DFT results

Within harmonic transition-state theory on r²SCAN+rVV10//rev-vdW-DF2, the reaction cyclo[C(CHC)CH(O)CHCHCHCH]* → cyclo[C(CHC)CH(O)CCHCHCH]* + H* on Ru(10-15) (remark: the same calculation in rev-vdW-DF2 missed its lab check on barriers) is found to have a log10 of the forward rate constant in s⁻¹ (200 °C) of -2.0, a log10 of the forward rate constant in s⁻¹ (300 °C) of 0.6, a log10 of the forward rate constant in s⁻¹ (400 °C) of 2.5 and a log10 of the backward rate constant in s⁻¹ (300 °C, per site at unit coverages) of 2.9.